Ga2GeTe in I-42d, No. 122 | r²SCAN with spin-orbit coupling | r²SCAN valence-band split-off gap Δso: 0.517 eV | valence-band-edge spin splitting calculated with r²SCAN: 0.000 meV | αR (VBM, r2SCAN): 0.08 eV Å | r²SCAN spin-splitting energy ΔE at the CBM: 0.000 meV | CBM Rashba splitting parameter calculated with r²SCAN: 0.09 eV Å
Hg3Ga2Te5Br2 in C2, No. 5 | r²SCAN with spin-orbit coupling | r²SCAN valence-band split-off gap Δso: 0.678 eV | valence-band-edge spin splitting calculated with r²SCAN: 20 meV | αR (VBM, r2SCAN): 0.55 eV Å | fraction of the valence-band-edge spin texture along a single axis (r2SCAN): 100 % | r²SCAN-calculated overall uniaxial share of spin polarisation at the valence band edge: 96 %
CuZnGeSi2As5 in P1, No. 1 | r²SCAN with spin-orbit coupling | r²SCAN valence-band split-off gap Δso: 0.200 eV | valence-band-edge spin splitting calculated with r²SCAN: 12 meV | αR (VBM, r2SCAN): 0.46 eV Å | fraction of the valence-band-edge spin texture along a single axis (r2SCAN): 88 % | r²SCAN-calculated overall uniaxial share of spin polarisation at the valence band edge: 88 %
stannite Cu2ZnSiTe4 in I-42m | r²SCAN with spin-orbit coupling | r²SCAN valence-band split-off gap Δso: 0.514 eV | valence-band-edge spin splitting calculated with r²SCAN: 0.000 meV | αR (VBM, r2SCAN): 0.15 eV Å | r²SCAN spin-splitting energy ΔE at the CBM: 21 meV | CBM Rashba splitting parameter calculated with r²SCAN: 0.54 eV Å
CuAlSi2As4 in I-4, No. 82 | r²SCAN with spin-orbit coupling | r²SCAN valence-band split-off gap Δso: 0.180 eV | valence-band-edge spin splitting calculated with r²SCAN: 2 meV | αR (VBM, r2SCAN): 0.14 eV Å | fraction of the valence-band-edge spin texture along a single axis (r2SCAN): 50 % | r²SCAN-calculated overall uniaxial share of spin polarisation at the valence band edge: 50 %
chalcopyrite AgAlSe2 | r²SCAN with spin-orbit coupling | r²SCAN valence-band split-off gap Δso: 0.192 eV | valence-band-edge spin splitting calculated with r²SCAN: 30 meV | αR (VBM, r2SCAN): 0.35 eV Å | fraction of the valence-band-edge spin texture along a single axis (r2SCAN): 50 % | r²SCAN-calculated overall uniaxial share of spin polarisation at the valence band edge: 50 %
LiSrAs in Pnma, No. 62 | r²SCAN with spin-orbit coupling | r²SCAN valence-band split-off gap Δso: 0.270 eV | valence-band-edge spin splitting calculated with r²SCAN: 0.000 meV | αR (VBM, r2SCAN): 0.00 eV Å | r²SCAN spin-splitting energy ΔE at the CBM: 0.000 meV | CBM Rashba splitting parameter calculated with r²SCAN: 0.00 eV Å
Li2HgSnTe4 in I-4 | r²SCAN with spin-orbit coupling | r²SCAN valence-band split-off gap Δso: 0.794 eV | valence-band-edge spin splitting calculated with r²SCAN: 1 meV | αR (VBM, r2SCAN): 0.09 eV Å | fraction of the valence-band-edge spin texture along a single axis (r2SCAN): 50 % | r²SCAN-calculated overall uniaxial share of spin polarisation at the valence band edge: 50 %
NaMgSb in F-43m, No. 216 | r²SCAN with spin-orbit coupling | r²SCAN valence-band split-off gap Δso: 0.596 eV | valence-band-edge spin splitting calculated with r²SCAN: 0.000 meV | r²SCAN spin-splitting energy ΔE at the CBM: 0.000 meV | CBM Rashba splitting parameter calculated with r²SCAN: 0.00 eV Å | valley splitting energy at the top of the valence band with the r2SCAN meta-GGA: 0.000 meV